Simulation summary

| Crystal | Space group | System | Functional | Result |
|---|---|---|---|---|
| YMnPt6 | P4/mmm | - | HSE06 | density of states N(E) averaged over approximately E_F ± 0.4 eV 0.497 states/eV per atom; spin polarisation near the Fermi level -2.89 %; largest on-site spin moment 4.409 μ_B |
| tungsten molybdenum chromium nitride W2MoCrN4 | No. 187 | neutral C in an interstitial position, 32 atoms per supercell | MGGAC | density of states N(E) averaged over approximately E_F ± 0.4 eV 0.507 states/eV per atom |
| Zr2PdGe2 | P4/mbm | neutral B interstitial, 30-atom cell | r2SCAN | density of states N(E) averaged over approximately E_F ± 0.4 eV 0.374 states/eV per atom |
| Sc6P3As2Sb | No. 12 | - | r2SCAN | density of states N(E) averaged over approximately E_F ± 0.4 eV 0.140 states/eV per atom |
| Hf3Ta2C5 | C2/m | - | PBEsol | density of states N(E) averaged over approximately E_F ± 0.4 eV 0.261 states/eV per atom |
| Hf2W10Mo9C21 | P31m | close pair | HSE06 | density of states N(E) averaged over approximately E_F ± 0.4 eV 0.228 states/eV per atom |
| La-Y-Ru-Zn compound LaYRu2Zn | No. 44 | - | HSE06 | density of states N(E) averaged over approximately E_F ± 0.4 eV 0.464 states/eV per atom |
| Y-Ir-Rh compound Y2Ir3Rh | No. 166 | - | WC | density of states N(E) averaged over approximately E_F ± 0.4 eV 0.719 states/eV per atom |
| Ba-Ag-In compound Ba2Ag3In6 | No. 157 | - | r2SCAN | density of states N(E) averaged over approximately E_F ± 0.4 eV 0.473 states/eV per atom |
| Ca-Zn-Ga compound Ca6Zn5Ga | No. 65 | - | vdW-DF | density of states N(E) averaged over approximately E_F ± 0.4 eV 0.626 states/eV per atom |
| Co6MgAsP3 | No. 187 | Ir substitutional on Co (4-fold site), site fraction 1/18 | rev-vdW-DF2 | density of states N(E) averaged over approximately E_F ± 0.4 eV 0.625 states/eV per atom |
| Pd2In3 | P-3m1 | Pb substituting for In (6-fold site), 3.7% Pb | r2SCAN | density of states N(E) averaged over approximately E_F ± 0.4 eV 0.267 states/eV per atom |
| Pd-Au-In compound Pd12AuIn3 | No. 123 | - | r2SCAN | density of states N(E) averaged over approximately E_F ± 0.4 eV 0.750 states/eV per atom |
| CuS2 | R-3m | neutral S-on-Cu antisite, 24-atom cell | r²SCAN+D3(BJ) | density of states N(E) averaged over approximately E_F ± 0.4 eV 0.346 states/eV per atom |
| CaTiIr2Ge | I-4m2 | neutral Ti vacancy, 25-atom cell | r²SCAN+SOC | density of states N(E) averaged over approximately E_F ± 0.4 eV 0.558 states/eV per atom |
| HfRuGa5 | P4/mmm | neutral C interstitial, 28-atom cell | r2SCAN | density of states N(E) averaged over approximately E_F ± 0.4 eV 0.331 states/eV per atom |